Computed values

Task: estimate the r2SCAN with spin-orbit coupling, by independent particles and with the shift to HSE06's gap, where absorption reaches 1 per μm result for anti-K2NiF4-type Ba₄Bi₂O (gap: HSE06, wavelength: 589, thickness: 500).
Answer: photon energy at which the absorption coefficient reaches 1 μm⁻¹ with spin-orbit coupling 0.63 eV